DFT results

Formula & Space group & Case & experiment & Functional & Result \\
\hline
AgTeF$_5$ & Pnma & - & - & r²SCAN+rVV10 & hole eff. mass (c direction) 3.2 m0 \\
NdAl2Ge2 & P-3m1 & - & - & r2SCAN & modulus of rigidity 40.2 GPa; modulus of elasticity 102 GPa; Poisson's ratio ν 0.28; calculated density 5.25 g/cc; inverse volume compressibility 76.1 GPa; elastic anisotropy index Aᵁ 1.0 \\
Cu2SnSeS2 & Cmc21 & 119Sn Mössbauer spectrum & - & r2SCAN & tin isomer shift referenced to SnO$_2$ or CaSnO$_3$ 1.85 mm/s; QS(Sn) 0.88 mm/s; principal component of the electric field gradient at the tin site -9.84 ×10²¹ V/m²; η of the EFG at Sn 0.71 \\
Ca$_2$GeS$_4$ & Ama2 & - & - & r2SCAN & density of states effective mass for electrons 0.60 m0; N$_C$ (300 K) 1.2e+19 cm^-3; energy separation to the next conduction band 0.53 eV; m$_h$ 1.4 m0; m$_{dh}$* 1.8 m0; valence-band effective DOS at 300 K 5.9e+19 cm^-3 \\
Sc$_4$Ag$_3$Al & R-3m & - & - & r2SCAN & optical dielectric constant (real part, 633 nm) -0.14; optical dielectric constant (imaginary part, 633 nm) 12 \\
Gd$_7$O$_{12}$ & R-3 & 155Gd Mössbauer spectrum & - & r2SCAN & site-averaged isomer shift δ$_{IS}$ (rel. to SmPd$_3$ source) 0.40 mm/s \\
Na$_2$AgRuF$_8$ & Cmmm & - & - & r2SCAN & energy separation to the next valence band of the same spin 0.52 eV \\
Zr$_6$In$_5$Sn & Immm & - & - & r2SCAN & imaginary dielectric function ε$_2$ (interband only) at 3 eV 16; imaginary dielectric function ε$_2$ (interband only) at 5 eV 12 \\
Ca$_2$Ir$_4$AlSi$_3$ & P-4m2 & - & - & r2SCAN & reflectance at 450 nm 51 %; reflectance at 550 nm 53 %; reflectance at 633 nm 54 %; reflectance at 650 nm 55 % \\
C$_6$H$_{14}$N$_8$O$_4$S$_2$ & C2/c & - & - & r²SCAN+rVV10 & atomic volume 9.6 Å3/atom \\
Cu & R-3m & - & Cu (Fm-3m): shear modulus 45 GPa (291 K), bulk modulus 140 GPa (cold-drawn); Cu (fcc, Fm-3m): Poisson's ratio 0.34 (293 K), density 8.93 g/cm³; Cu (phase not stated): Young's modulus 121 GPa (75 K, storage modulus, DMA reference material) & r2SCAN & modulus of rigidity 57.2 GPa; modulus of elasticity 154 GPa; Poisson's ratio ν 0.34; calculated density 9.22 g/cc; inverse volume compressibility 164 GPa; elastic anisotropy index Aᵁ 0.48 \\
Cu2SnGeAs4 & I-4 & - & - & r2SCAN & principal component of the electric field gradient at the arsenic site -13.1 ×10²¹ V/m²; η of the EFG at As 0.72; magnitude of the As quadrupole coupling constant 98.2 MHz; highest NQR transition frequency for As 53.2 MHz \\